rubidium hydrosulfide (R3m) by hybrid DFT (HSE06) → ΔE_f -0.84 eV per atom [expt.: RbHS (R-3m): formation enthalpy -62.4 kcal/mol (298 K)]
TiSn3SSe7 (P3m1), iron replacing titanium, substituted fraction x = 1/4 by r2SCAN+rVV10 → unit-cell parameter a 3.751 Å, c-axis lattice parameter 24.51 Å, average distance from the impurity site to the 6 nearest atoms 2.572 Å, lattice volume change on a per-atom basis -0.208 %
AgFeS2 (I-42d), neutral S vacancy, 40-atom cell by DFT (LDA) → net μ_spin per cell 0.000 Bohr magnetons, largest local magnetic moment (spin contribution) 3.295 Bohr magnetons
Ni2CuIn2 (P-3m1) by SOGGA11 → D(E) averaged from about 0.4 eV below to about 0.4 eV above E_F 0.621 states/eV per atom